DFT results

compound & symmetry & theory & result \\
\hline
CsAgUSe3 & Cmcm & r2SCAN+rVV10 & Cs 5p orbital occupancy per atom 6.0; occupied Cs 5p band center relative to the valence band maximum -8.80 eV; Ag 4d orbital occupancy per atom 9.7; occupied Ag 4d band center relative to the valence band maximum -4.48 eV; U 6d orbital occupancy per atom 2.4; U 5f orbital occupancy per atom 2.9 \\
C$_9$H$_{10}$ClNO & P$\bar{1}$ & r2SCAN+rVV10 & C 2p orbital occupancy per atom 2.8; occupied C 2p band center relative to the valence band maximum -5.58 eV; H 1s orbital occupancy per atom 0.6; occupied H 1s band center relative to the valence band maximum -6.19 eV; O 2p orbital occupancy per atom 4.7; occupied O 2p band center relative to the valence band maximum -3.14 eV \\